[HSE06+D3] Cu₂Bi₂Se₅ (#164): formation energy = -0.27 eV per atom
[DFT (r2SCAN)] AuPd₄Fe₃ (#123): formation energy = -0.12 eV per atom
[DFT (r2SCAN)] Pt₂RhCo₃ (#155): formation energy = -0.05 eV per atom
[r2SCAN+U] RuMnO₄ (#109): formation energy = -1.57 eV per atom